DFT results

Crystal, Symmetry, Theory, G-modulus [GPa], Modulus of elasticity in tension [GPa], Poisson's ratio ν, Theoretical density [g cm⁻³], Bulk modulus [GPa], Universal anisotropic index, experiment
Pr3Au3Sb4, I-43d, r2SCAN+rVV10, 44.2, 113, 0.28, 9.74, 85.4, 0.01, -
FeCo2, P-3m1, DFT (r2SCAN), 99.9, 257, 0.29, 8.55, 200, 0.87, -
Ta5Pt, C2/m, DFT (r2SCAN), 82.3, 220, 0.34, 17.4, 226, 0.15, -
Zn3TeS2, Cc, DFT (r2SCAN), 31.7, 82.0, 0.29, 4.82, 66.2, 0.81, -
CaNi2Cu3, P6/mmm, DFT (r2SCAN), 56.6, 147, 0.30, 6.87, 119, 0.16, -
LaAg2, Imma, DFT (r2SCAN), 14.8, 41.1, 0.39, 8.04, 58.0, 0.45, -
Eu3Rh4Pb13, Pm-3n, DFT (r2SCAN), 24.8, 66.1, 0.33, 11.4, 64.9, 0.23, -
Y3Zr2NbN6, C2/m, DFT (r2SCAN), 153, 373, 0.22, 6.73, 221, 0.08, -
LaZn3, Cmcm, DFT (r2SCAN), 25.2, 66.8, 0.32, 6.93, 62.9, 0.42, -
Ta3NbW4, Pmmm, DFT (r2SCAN), 73.2, 200, 0.37, 16.9, 252, 0.18, -
Zn(NH3)2Se4, P21, r2SCAN+rVV10, 10.6, 26.7, 0.26, 3.64, 18.8, 0.25, -
NaCa2ReN4, Pmn21, DFT (r2SCAN), 22.5, 60.3, 0.34, 4.39, 49.5, 3.3, -
Ni3Cu, P-6m2, DFT (r2SCAN), 79.5, 210, 0.32, 9.24, 197, 0.41, -
AgCSO3F3, R-3, r2SCAN+rVV10, 6.0, 16.2, 0.34, 3.43, 16.4, 0.41, -
LaMg11Zn, C2/m, DFT (r2SCAN), 32.0, 76.8, 0.20, 2.60, 42.4, 0.17, -
RuRh4Al5, P4/mmm, DFT (r2SCAN), 123, 311, 0.26, 8.15, 216, 0.01, -
YBi2TaO7, Imma, DFT (r2SCAN), 75.6, 195, 0.29, 8.43, 149, 0.40, -
Ba4PdZn3, Pmm2, DFT (r2SCAN), 6.7, 18.1, 0.35, 5.11, 17.8, 1.9, -
Ba3CaMg8, R3m, DFT (r2SCAN), 13.6, 34.5, 0.26, 2.74, 24.4, 0.07, -
La2NiAl10, I4/mmm, DFT (r2SCAN), 51.2, 127, 0.24, 3.95, 80.9, 0.03, -
Y3ScO, Pm-3m, DFT (r2SCAN), 37.3, 94.2, 0.26, 4.64, 65.8, 1.2, -
Sr2Zn3, Immm, DFT (r2SCAN), 16.1, 41.4, 0.29, 4.69, 30.6, 3.0, -
Zn2NiAsO6, C2/c, r2SCAN+U, 61.8, 166, 0.34, 5.83, 173, 1.8, -
CsC10, Im-3, DFT (r2SCAN), 15.7, 40.1, 0.28, 3.02, 30.3, 0.06, "density 3.08 g/cm³ (bcc, powder, X-ray Rietveld refinement)"
LaAlGe, I41md, DFT (r2SCAN), 53.3, 130, 0.22, 5.60, 74.6, 0.32, -
BaYPt2, P4/mmm, DFT (r2SCAN), 27.5, 73.3, 0.33, 10.5, 73.0, 0.54, -
Cu3MnTe2S2, Cmm2, DFT (r2SCAN), 18.7, 47.8, 0.28, 5.26, 34.5, 0.31, -
Pd5Sn7, I4mm, DFT (r2SCAN), 32.8, 88.4, 0.35, 8.95, 97.0, 0.23, -
MnAsO4, P21/c, r2SCAN+U, 46.0, 114, 0.24, 4.46, 62.8, 0.99, -
EuTl2, P63/mmc, DFT (r2SCAN), 22.3, 55.9, 0.25, 10.3, 36.2, 0.46, -
Y6ZrO12, R-3, DFT (r2SCAN), 73.9, 192, 0.30, 5.17, 159, 0.03, -
C3H12NNaO8P2, P-1, r2SCAN+rVV10, 14.4, 37.7, 0.31, 1.93, 30.2, 1.4, -